Computed values

| compound | case | method | remark | result |
|---|---|---|---|---|
| gallium(III) arsenide (GaAs) | Se_{As}-H_{i} complex, charge +1, spin 1/2, about C3v symmetry, nucleus: As with 4 Ga at 2.42 to 2.45 Å, 4.61 Å from the atom with the most spin, mean of 3 alike | HSE | this charge is never the stable one; the isotropic part lacks core polarization; in a test radical the isotropic part was over 25% off the all-electron value | ⁷⁵As A-tensor principal value closest to zero 4.79 MHz; ⁷⁵As A-tensor principal value (second largest in magnitude) 7.40 MHz; ⁷⁵As A-tensor principal value A3 (ordered by increasing magnitude) 42.9 MHz |
| self-trapped holes (a peroxide at charge +2) in amorphous Ga-Zn oxide (Ga:Zn = 1:1) | - | r²SCAN | a learned potential made the glass; not checked against measurements, and a related check on crystals missed | standard deviation of the transition level ε(+2/0) over sites at the valence band maximum 0.23 eV; site-to-site standard deviation of the +2/0 thermodynamic transition level measured from the valence band maximum (sites at the valence band edge) 0.19 eV |
| low-cristobalite SiO2(101) with 4.9 single silanol groups per square nanometre | reaction O-Ni(C5H5)* + H2O + H2O → O-Ni(OH)* + CpH + H2O (co-reactant's ligand exchange; following O-H* + NiCp2 → O-Ni(C5H5)* + CpH; the grafted Ni is bonded to one O of the surface), cell cross-section 1.63 nm² parallel to the surface | rev-vdW-DF2//r2SCAN+rVV10 | r2SCAN+rVV10 missed its lab check on barriers; a higher saddle may lie on the way; a spin crossing wasn't calculated; the path was followed in a higher electronic state | barrier height referenced to the adsorbed state 1.30 eV; saddle-point energy relative to the separated reactants -0.18 eV; reverse reaction barrier relative to the adsorbed product state 0.64 eV; overall kinetic barrier for reaction and desorption (largest cumulative climb between any state and a later one) 2.49 eV |
| surface step SiH4* + Br* → SiH3* + HBr* on Si-terminated tetragonal MoSi2(112) with 6.5 Br per nm² already adsorbed | 1.24 nm² of surface per periodic cell | harmonic transition-state theory on RPBE//rev-vdW-DF2 | the surface itself rearranges; the layer has a lower arrangement that the search missed; the layer rearranges into a higher form than its reference, and a lower one may exist | 200 °C forward rate constant per site at unit coverages, log10(k/s⁻¹) -13.7; 300 °C forward rate constant per site at unit coverages, log10(k/s⁻¹) -9.1; 400 °C forward rate constant per site at unit coverages, log10(k/s⁻¹) -5.9 |
| (CH3)2NNH2* dissociating to N(CH3)2* + NH2* on Mo(110) carrying 2.3 preadsorbed (Cp) per square nanometre | 1.75 nm² of surface per periodic cell | r2SCAN+rVV10//rev-vdW-DF2 | the same calculation in rev-vdW-DF2 missed its lab check on clean surfaces' barriers; the clean surface's cell may differ in width | ΔETS relative to the clean surface (gas-phase reference for both) 0.57 eV |
| interstitial H defect in the near-interface region of an amorphous HfO2/monolayer WSe2 stack | 0.3 Å into the monolayer WSe2 from interface 2, bonded to 1 O at charge +1, bonded to 1 Se at charge -1, Fermi level at the VBM of monolayer WSe2, against H2 molecules | r2SCAN+rVV10 | one site in one model; includes a wider rearrangement of the stack; the defect moves or rebonds away from this site; its depth differs with its charge; not checked against measurements | ΔHf (q = +1) -1.34 eV |
| extra H atom at an interstitial site near the amorphous HfO2/amorphous In2O3 interface | amorphous In2O3 layer, 3.2 Å away from interface 1, bonded to 1 oxygen when the charge is +1 and to 1 indium when it is -1 | HSE | one site in one model; one charge is only metastable; not converged with the cell's size; this method missed its lab check; includes rebonding | ΔQ (+1/-1) 16.3 amu^½ Å |
| P63mc 4H-SiC with 1.56% substitution of C by Bi (7.6×10²⁰ cm⁻³) | periodically repeated neutral dopants, h site coordinated by 4 Si, r2SCAN lattice constants of the pristine host, site symmetry 3m, no SOC | LAK on r2SCAN geometries | not checked against measurements; another form is close in energy, and other methods may prefer it; its carriers are neither clearly free nor bound; the valence band edge is ill-defined | calculated mean Bi p-like gap-state energy above the VB edge 0.28 eV; calculated bottom of the Bi p level in the gap, above the valence band edge 0.00 eV; calculated top of the bismuth p in-gap level with respect to the valence-band top 0.60 eV; fractional occupation of the Bi p impurity level within the gap 100 %; share on Bi of the Bi p level in the gap 29 % |